{"formula": "CuPt-ordered In0.5Ga0.5Sb", "sg": "R3m", "case": "+1% uniaxial strain along [11-20]", "xc": "PET-OMat-S (machine-learned potential)", "volume per atom [Å^3/atom]": 33.5}
{"formula": "tetragonal ScAsGa4Al2N8", "sg": "I-4m2", "xc": "PET-OMAD-S (machine-learned potential)", "volume per atom [Å^3/atom]": 11.9}